## Sn2CaS3 (I4/mmm, #139)
PET-OMAD-S (machine-learned potential) results
shear modulus (VRH average): 25.16 GPa
polycrystalline Young's modulus (Hill): 66.00 GPa
C11: 96.98 GPa
C12: 61.44 GPa
C13: 17.16 GPa
C33: 140.0 GPa

## GeSb2Se4 (R-3m, #166), pressurized to 1.5 GPa
HISS+SOC results
calculated E_g (direct): 0.238 eV

## Al3Cu3Ir2 (P-62m, #189)
revTPSS results
near-Fermi-level density of states (DOS, window half-width ≈ 0.2 eV): 0.273 states/eV per atom

## SrHfF6 (R-3m)
HSE06 results
calculated E_g (direct): 8.993 eV

## HfTiSb (I4mm, #107)
MACE-MPA-0 (machine-learned potential) results
bulk modulus B_0: 134 GPa

## LuAgOS (Cmme)
SevenNet-0 (machine-learned potential) results
formation enthalpy: -1.95 eV/atom

## Pt7Ag (Fm-3m)
PET-OMat-S (machine-learned potential) results
shear modulus (VRH average): 55.54 GPa
polycrystalline Young's modulus (Hill): 153.9 GPa
C11: 268.6 GPa
C12: 201.5 GPa
C44: 77.79 GPa
Hill-averaged Poisson ratio: 0.385

## A15 Ta3Au (Pm-3n), -0.5% uniaxial strain along [001]
PBEsol results
lowest optical phonon frequency at Γ (imaginary shown as negative): 73.16 cm^-1